Simulation summary

Q: What does r2SCAN+rVV10 give for the (15-1) surface of monoclinic Sc2Zr8Ir9AuSb10 (space group #8) (remark: may be polar)?
A: The E_surf is 1.92 J m-2.

Q: What does HSE06 give for monoclinic AgGaTeS (space group #9)?
A: The calculated band gap is 1.58 eV.